Compound  Symmetry  System  Functional  Remark  Result
BaScAsO5  No. 15  neutral missing O atom (v_{O}) (site 2 of 3), 32-atom host supercell  HSE06  -  calculated maximum bandgap in the neighbourhood of the Fermi energy 4.774 eV; calculated E_gap (HOMO-LUMO) 4.774 eV
CoVO4  C2/m  Ti substituting for V, 1 in 6  HSE06  doubtful  calculated maximum bandgap in the neighbourhood of the Fermi energy 2.177 eV
Ga2Al2AsSb3  P1  -  mTASK  -  calculated maximum bandgap in the neighbourhood of the Fermi energy 1.444 eV; calculated E_gap (HOMO-LUMO) 1.444 eV
BaTiV2O8  P-3m1  S substituting for O (1-fold site), 1 in 24  mBEEF  -  calculated maximum bandgap in the neighbourhood of the Fermi energy 2.140 eV; calculated E_gap (HOMO-LUMO) 2.140 eV